We ran DFT (LDA) on ScRu2Ga2 (P4/mbm) and found that its DOS within ~0.4 eV of E_F is 0.422 states/eV per atom.

We ran SCAN+rVV10 on Cd substituting for Pd (next to 4 Ag and 8 Pd) in Pd3Ag (Cmmm) (1 in 27) and found that its DOS within ~0.4 eV of E_F is 0.949 states/eV per atom.

When a neutral vacancy on the germanium sublattice (site 1 of 4) in Sn5Ge7 (P2) (supercell of 24 atoms) is calculated with hybrid DFT (HSE06), the DOS within ~0.4 eV of E_F is 0.211 states/eV per atom.

When titanium on the cobalt site in Mn2CoGa (F-43m) (25% Ti-doped) is calculated with AM05 (remark: doubtful), the DOS within ~0.4 eV of E_F is 1.036 states/eV per atom, the spin polarisation in the vicinity of the Fermi level is -19.75 %, the total spin moment per cell is 26.11 μB and the highest spin magnetic moment among all atomic sites is 3.122 μB.